Computed values

Si2H6* on TaSi2(10-12) (Si-terminated) with 7.9 Br per nm² pre-adsorbed, lateral cell area: 1.53 nm² by rev-vdW-DF2 (remark: the surface itself rearranges; it may split as it lands; the layer has a lower arrangement that the search missed; may include a further rebuilding of the surface) → max. Si-H bond length (adsorbate) 1.50 Å, Si–Si bond distance in the adsorbate 2.35 Å